DFT results

reaction MoCp2Cl2* + O* → MoCpCl2* + cyclo[CH(O)CHCHCHCH]* on Mo(110); RPBE//rev-vdW-DF2 (remark: the barrier may be far too high, as the path may not begin at the reactant's lowest pose; only an estimate, as no saddle converged; further bonds break past the saddle); reaction barrier referenced to the separately adsorbed reactants 0.76 eV
gas-phase dissociative electron attachment e⁻ + NiCp(allyl) → Ni(allyl)⁻ + Cp; r2SCAN-D4//ωB97X-D3(BJ) (remark: not checked against measurements); thermodynamic energy threshold E_thr at 0 K 3.40 eV